MgNb2O6 (space group C2/m) | PBEsol | lowest optical phonon at the zone centre (negative if imaginary): -74.69 cm⁻¹ | mean electronic relative permittivity: 4.470 | long-wavelength refractive index (mean over directions): 2.114
NaPbIrH6 (space group P3m1) | r²SCAN | hole mass (harmonic mean over directions): 1.380 m_e
Pb7S2SeTe4 (space group R3m) | SCAN | computed band gap: 0.7 eV
ordered MgAs0.5P3.5 (space group P1) | PBEsol | shear modulus (Hill average): 35.30 GPa | Young's modulus (Hill average): 88.44 GPa | highest zone-centre vibration of the computed cell: 470.5 cm⁻¹ | energy of mixing from MgP4 and MgAs4 in the P21/c structure: 10.58 meV/atom | Poisson's ratio (Hill average): 0.253 | longitudinal speed of sound in a polycrystal: 6.110 km/s
CuGeP2 (space group I-42d), +1% biaxial strain in the (001) plane | r²SCAN | lowest optical phonon at the zone centre (negative if imaginary): 107.2 cm⁻¹
In2Ga2S3Se (space group Cm), +2% biaxial strain in the (100) plane | HSE06+D3(BJ) | computed band gap: 1.4 eV
NaLaSe2 (space group P-3m1) | PET-OMAD-S (machine-learned potential) | volume: 28 Å³ per atom
LuY2Cu (space group P4/mmm) | PBEsol | resistivity times mean free path, ρλ (mean over directions): 12.41 10⁻¹⁶ Ω m² | resistivity times mean free path, ρλ (in the basal plane): 10.02 10⁻¹⁶ Ω m² | resistivity times mean free path, ρλ (along c): 23.70 10⁻¹⁶ Ω m² | Poisson's ratio (Hill average): 0.283 | longitudinal speed of sound in a polycrystal: 3.584 km/s | transverse speed of sound in a polycrystal: 1.970 km/s
CdSe (space group R3m), -3% axial strain along [1-100] at fixed cross-section | r²SCAN (remark: without LO-TO splitting) | highest zone-center phonon frequency: 206 cm⁻¹
ordered Hf0.5Zr1.5Cu (space group P4mm) | PET-OMat-S (machine-learned potential) | elastic constant C44: 59.44 GPa | Poisson's ratio (Hill average): 0.313 | longitudinal speed of sound in a polycrystal: 4.433 km/s | transverse speed of sound in a polycrystal: 2.313 km/s | elastic Debye temperature: 287.6 K
Co8N (space group Fm-3m) | LDA | volume: 10 Å³ per atom
CaGa2S2Se2 (space group Cccm), constrained to the SrGa2S2Se2 lattice | HSE06 | mean distance to the nearest neighbour: 2.457 Å | mean distance from the Ca site to its 8 nearest neighbours: 3.203 Å